First-principles data

Within r2SCAN on HSE06 geometries, a silicon–carbon divacancy in 4H-CSi [P63mc, no. 186] (4H structure, defect charge -1, electron spin 1/2, C and Si lattice sites both quasicubic, nearly Cs-symmetric) is found to have a sum of C atomic spin populations of 0.98 electrons and a sum of Si atomic spin populations of 0.02 electrons.